CaMgPd5P2 (space group P4/mmm) was studied in r²SCAN, where its elastic shear modulus equals 58.2 GPa, its modulus of elasticity equals 153 GPa, its Poisson's coefficient ν equals 0.31, its density equals 7.71 g cm⁻³, its B equals 136 GPa and its Ranganathan–Ostoja-Starzewski anisotropy index equals 0.42.

K2NaFeF6 (space group Fm-3m) was studied in HSE, where its calculated band-gap energy equals 5.3 eV.

Na₂TcI₆ (space group No. 148) was studied in r2SCAN+rVV10, where its net magnetization equals 0.0 μB per atom.

RbAuCl₂ (space group No. 166) was studied in r2SCAN shifted to the HSE06 gap + SOC, where its energy at which direct absorption first reaches 1 per micrometre equals 5.42 eV, its calculated absorption edge offset above Eg equals 0.72 eV, its energy at which direct absorption first reaches 10 per micrometre equals 5.83 eV, its α_dir(589 nm) equals 0.00 per μm and its ideal solar cell efficiency for a 0.5 μm thick absorber with direct absorption only equals 0.0 %.

Within r2SCAN+rVV10, Ba₂Pd (space group No. 186) is found to have an unscreened plasma frequency of 2.12 eV, an RMS Fermi velocity of 4.26 ×10⁵ m/s, a ρλ of 47.3 ×10⁻¹⁶ Ω m², a min. plasma freq. of 2.06 eV, a maximum Drude plasma frequency of 2.25 eV and a ρλ product along the best axis of 40.9 ×10⁻¹⁶ Ω m².

K₄U₃TiN₈ (space group No. 5) was studied in r²SCAN, where its hole mass 24° off the ab-plane normal equals 21 m_e.

BaCeCuSe₃ (space group No. 63) was studied in r2SCAN+rVV10, where its E_f equals -1.8 eV per atom.

The Mössbauer hyperfine parameters of 119Sn in Sr₃Co₂Sn₇ (space group No. 65) was studied in r²SCAN, where its average isomer shift relative to CaSnO₃ or SnO₂ equals 2.18 mm/s.

Within r²SCAN, LaInS₃ (space group No. 62) is found to have a magnitude of the In quadrupole coupling constant of 106 MHz and a highest NQR transition frequency for In of 16.7 MHz.

lithium hexatitanate (space group No. 12) was studied in r2SCAN + SOC, where its energy separation of the spin-split valence bands equals 0.00 meV, its valence-band linear Rashba/Dresselhaus spin-splitting coefficient equals 0.00 eV Å, its spin-orbit-induced spin splitting in the conduction band equals 0.00 meV and its k-linear conduction-band spin-splitting coefficient equals 0.00 eV Å.

NASICON sodium titanium phosphate was studied in r2SCAN shifted to the HSE06 gap, where its n⊥c (λ = 589 nm) equals 1.85 and its refractive index along the c axis at 589 nm equals 1.86.

Within r²SCAN, Pd₆ZnSi (space group No. 139) is found to have a product of resistivity and electron mean free path along the least favourable axis of 12.3 ×10⁻¹⁶ Ω m².

Ni₈RuS₈ (space group No. 225) was studied in r²SCAN, where its average Bader charge of Ni equals 0.49 e, its average Bader charge of Ru equals 0.72 e and its average Bader charge of S equals -0.58 e.

Within r²SCAN, ScMgRh₄In₂ (space group No. 123) is found to have a ⟨ε2^inter⟩ (800–2500 nm) of 29.

Cs₄RbCl₅ (space group No. 71) was studied in HSE, where its calculated minimum direct band gap equals 6.24 eV and its calculated band gap with SOC equals 6.18 eV.

Within r²SCAN, ScNiIr₂ (space group No. 123) is found to have an imaginary dielectric function ε2 (interband only) at 3 eV of 17 and an imaginary dielectric function ε2 (interband only) at 5 eV of 10.

Within r²SCAN, Mg₆RuGa₂ (space group No. 189) is found to have a d ln M/d ln V of 0.07 and a B of 60.6 GPa.

Within HSE, NiSi₃P₃ (space group No. 4) is found to have a calculated band-gap energy of 0.0 eV.

Within r²SCAN, Sc₄Co₂Ni (space group No. 166) is found to have a calculated band-gap energy of 0.0 eV.

Within r²SCAN, Hf2FeCo (space group P4/mmm) is found to have a ⟨ε2^inter⟩ (800–2500 nm) of 16.

Within r2SCAN+rVV10, Rb₃Na₂US₆ (space group No. 12) is found to have a Fermi-level DOS including spin-orbit effects of 0.79 per eV per atom.

V₃WCr₄ (space group No. 123) was studied in r²SCAN, where its bulk modulus B0 equals 170 GPa.

YRuPdGe2 (space group I-4m2) was studied in r²SCAN, where its width of the hyperbolic frequency range equals 0.00 eV and its ⟨ε2^inter⟩ (800–2500 nm) equals 30.

Within r2SCAN+U, Ni3(BO3)2 (space group Pnnm) is found to have a linear pressure coefficient of Eg of 10.2 meV/GPa, a calculated change in band gap per unit volumetric strain of -1.70 eV, a calculated logarithmic volume derivative of the minimum direct bandgap of -1.98 eV, a d ln M/d ln V of 0.04 and a B of 166 GPa.

C₅H₇NO₅S (space group No. 14) was studied in r2SCAN+rVV10, where its electron effective mass m* equals 6.90 m_e.

LaPt2GeSb (space group P21/m) was studied in r²SCAN, where its unscreened plasma frequency equals 4.35 eV, its RMS Fermi velocity equals 6.34 ×10⁵ m/s, its ρλ equals 17.4 ×10⁻¹⁶ Ω m², its min. plasma freq. equals 3.14 eV, its maximum Drude plasma frequency equals 4.96 eV and its ρλ product along the best axis equals 13.3 ×10⁻¹⁶ Ω m².

Within r²SCAN, LaPd4Sn12 (space group Im-3) is found to have an unscreened Drude ħω_p of 3.31 eV, a lowest plasmon frequency of 13.30 eV, a Q_LSP (−ε′/ε″) at 633 nm of 0.24, a solar absorptance of an opaque sample of 32 %, a visible light transmittance of a 10 nm film of 14 % and a ⟨ε2^inter⟩ (800–2500 nm) of 57.

MnAu (space group No. 123) was studied in r²SCAN, where its bulk modulus B0 equals 122 GPa.

Within r²SCAN, YMnFe₄ (space group No. 216) is found to have a calculated band-gap energy of 0.0 eV.

LaSnSb₂ (space group No. 123) was studied in r2SCAN+rVV10, where its product of resistivity and electron mean free path along the least favourable axis equals 13.2 ×10⁻¹⁶ Ω m².

Ca₂Zn₂Ge (space group No. 12) was studied in r²SCAN, where its colour parameter L* equals 75, its a* value equals 2, its CIELAB b* (+ yellow, − blue) equals -2 and its CIE 1976 a,b chroma equals 3.

RbHgRhF6 (space group P312) was studied in r²SCAN, where its principal component of the electric field gradient at the rubidium site equals -2.99 ×10²¹ V/m², its EFG asymmetry parameter η at the Rb site equals 0.00, its magnitude of the Rb quadrupole coupling constant equals 9.65 MHz, its highest NQR transition frequency for Rb equals 4.82 MHz, its principal component of the electric field gradient at the rhodium site equals -1.99 ×10²¹ V/m² and its EFG asymmetry parameter η at the Rh site equals 0.00.